Simulation summary

Calculations on Ba2CuO2Br (space group R-3m) with r²SCAN+rVV10 yield a rms displacement along one axis at 298 K (Ba) of 0.112 Å, a rms displacement along one axis at 298 K (Cu) of 0.120 Å, a rms displacement along one axis at 298 K (O) of 0.123 Å and a rms displacement along one axis at 298 K (Br) of 0.131 Å.
With DFT-r2SCAN, we obtain for BiO$_6$ScSr$_2$ (space group P2$_1$/c) a rms displacement along one axis at 298 K (Sr) of 0.086 Å, a rms displacement along one axis at 298 K (Bi) of 0.054 Å, a rms displacement along one axis at 298 K (Sc) of 0.063 Å and a rms displacement along one axis at 298 K (O) of 0.091 Å.
With r²SCAN+rVV10, we obtain for Br$_6$SrTh (space group Pmma) a rms displacement along one axis at 298 K (Sr) of 0.123 Å, a rms displacement along one axis at 298 K (Th) of 0.117 Å and a rms displacement along one axis at 298 K (Br) of 0.125 Å.
Calculations on holmium oxysulfate (space group C2/c) with DFT-r2SCAN yield a rms displacement along one axis at 298 K (Ho) of 0.069 Å, a rms displacement along one axis at 298 K (S) of 0.068 Å and a rms displacement along one axis at 298 K (O) of 0.088 Å.
Calculations on yellow-phase cesium tin iodide (space group Pnma) with r²SCAN+rVV10 yield a rms displacement along one axis at 298 K (Cs) of 0.175 Å, a rms displacement along one axis at 298 K (Sn) of 0.160 Å and a rms displacement along one axis at 298 K (I) of 0.167 Å.
Calculations on MnPt$_4$ (space group I4/m) with DFT-r2SCAN yield a rms displacement along one axis at 298 K (Mn) of 0.075 Å and a rms displacement along one axis at 298 K (Pt) of 0.069 Å.
Calculations on Ag$_3$F$_{12}$Mg$_4$ (space group Im-3) with DFT-r2SCAN yield a rms displacement along one axis at 298 K (Ag) of 0.107 Å, a rms displacement along one axis at 298 K (Mg) of 0.081 Å and a rms displacement along one axis at 298 K (F) of 0.111 Å.
With DFT-r2SCAN, we obtain for gallium selenate (space group R-3) a rms displacement along one axis at 298 K (Ga) of 0.080 Å, a rms displacement along one axis at 298 K (Se) of 0.077 Å and a rms displacement along one axis at 298 K (O) of 0.113 Å.
With DFT-r2SCAN, we obtain for Al$_2$Mn$_3$Si$_3$ (space group P-1) a rms displacement along one axis at 298 K (Mn) of 0.064 Å, a rms displacement along one axis at 298 K (Al) of 0.090 Å and a rms displacement along one axis at 298 K (Si) of 0.075 Å.
With r²SCAN+U, we obtain for Na3FeO3 (space group P21/c) a rms displacement along one axis at 298 K (Na) of 0.115 Å, a rms displacement along one axis at 298 K (Fe) of 0.079 Å and a rms displacement along one axis at 298 K (O) of 0.101 Å.
With r²SCAN+rVV10, we obtain for La$_4$N$_2$Te$_3$ (space group C2/m) a rms displacement along one axis at 298 K (La) of 0.092 Å, a rms displacement along one axis at 298 K (N) of 0.096 Å and a rms displacement along one axis at 298 K (Te) of 0.109 Å.
Calculations on CsCl-type LaIn (space group Pm-3m) with DFT-r2SCAN yield a rms displacement along one axis at 298 K (La) of 0.127 Å and a rms displacement along one axis at 298 K (In) of 0.142 Å.